Calculated properties

V2O4F (C2/c, #15) was studied in r²SCAN, where its volume per atom equals 10 A^3/atom.

LiCu3TiS4 (P-43m, #215) was studied in r²SCAN, where its volume per atom equals 18 A^3/atom.

YCu3S3 (R-3, #148) was studied in r2SCAN+D4, where its volume per atom equals 17 A^3/atom.

Within r²SCAN, Pd2In3 (P-3m1, #164) is found to have a volume per atom of 20 A^3/atom.